formula; symmetry; case; experimental value; theory; remark; result
β-Y2Si2O7; -; -; density = 4.02 g/cm³ (β, theoretical (X-ray) density); PBE0; -; "theoretical minimum direct energy gap 7.37 eV; theoretical band gap with SOC 7.37 eV; volumetric mass density 4.02 g/cc; energy relative to competing phases -21 meV per atom"
Ca2Rh3In; R-3m, rhombohedral; -; -; DFT-r2SCAN; -; heat of formation -0.52 eV/atom
In2(CN2)3; R-3c, rhombohedral; -; -; r2SCAN with the gap of HSE06, with independent particles; -; max. principal RI (λ = 1310 nm) 2.39
Sr2CaP2; Cmc21; -; -; r2SCAN+rVV10; -; "volumetric mass density 3.10 g/cc; energy relative to competing phases 23 meV per atom; E_coh per atom 3.93 eV/atom"
K3Ag3As2; R-3m, rhombohedral; bands: hse06, direction: fastest, kelvin: 300, field: 100, length: 50, screening: 0; -; ensemble Monte Carlo (on r2SCAN's valleys corrected by HSE06, with an input set by hand); with an input chosen by hand; Monte Carlo electron mobility along the field 3600 cm2/V·s
ScAlO3; P6_3cm, hexagonal; -; -; DFT-r2SCAN; -; lattice contribution to the thermal conductivity at 300 K, maximized over direction (Boltzmann equation, r2SCAN functional) 18.02 W m⁻¹ K⁻¹
CaCu2Si2; I4/mmm; (102) surface; -; DFT-r2SCAN; -; work function Φ 3.54 eV
stannite CuZn2InS4; -; temperature: 300, mass of: S, mass: 12.0; -; Boltzmann equation in r2SCAN, with S's mass set to 12; -; "wave-like tunneling fraction of the lattice thermal conductivity at 300 K from the Boltzmann transport equation in r2SCAN with the mass of one element altered 1.32 %; four-phonon contribution to the total scattering rate of heat-carrying phonons at 300 K with one element's mass modified (BTE, r2SCAN) 12.9 %; Λ_50 at 300 K (phonon BTE, r2SCAN, mass of one element changed) 321.6 nm; lattice thermal conductivity along the a axis at 300 K from the Boltzmann transport equation in r2SCAN with the atomic mass of one element changed 15.40 W m⁻¹ K⁻¹; r2SCAN lattice thermal conductivity κ_lat in the b direction at 300 K from the Boltzmann transport equation with one element's mass altered 15.40 W m⁻¹ K⁻¹; c-axis lattice thermal conductivity at 300 K from the Boltzmann transport equation in r2SCAN with the atomic mass of one element altered 14.57 W m⁻¹ K⁻¹"